crystal & case & theory & remark & log10 of the total one-step unimolecular decomposition rate by way of monomers in s⁻¹ (400 °C) \\
\hline
gaseous Cu(iPr-amd) & 10 Pa in 100 Pa of N2, iPr-amd: N,N'-diisopropylacetamidinate & unimolecular rate theory on ωB97M-V//PBE0-D3(BJ) & this method missed its lab check on main-group rates; the vapour is mostly oligomers, which may decompose faster; faster routes may be missing & -0.9 \\